DFT results

YScAs₂O₈ in #119 by HSE06 => cell length a 6.920 angstrom, c-axis lattice parameter 6.179 angstrom, crystal density 4.621 g/cm³, mean NN distance 1.774 angstrom, avg. distance from As to its 4 NNs 1.681 angstrom